1. orthorhombic BiBr2Ca8SbTe4 (space group C222): HSE06 (remark: doubtful: it includes the strain energy of another functional's geometry) E_form -1.65 eV atom⁻¹
2. H3CuZnO3Cl (space group P21/m), neutral H interstitial, 36-atom cell: PBEsol+DMFT maximum dynamically screened moment of a d shell in the paramagnetic state 0.895 μ_B, maximum instantaneous local moment of a d shell 0.957 μ_B
3. tetragonal BLaNRh (space group P4/nmm): PBEsol C33 320.4 GPa, C44 66.99 GPa, Poisson's ratio (Hill) 0.320, longitudinal sound velocity vl (polycrystalline) 5.886 km/s, polycrystalline shear wave velocity 3.029 km/s, Debye temperature from elastic constants 421.8 K
4. monoclinic Cu3In4Ni5 (space group P2/m): LDA electronic density of states near the Fermi level (within about 0.4 eV) 0.525 states/eV per atom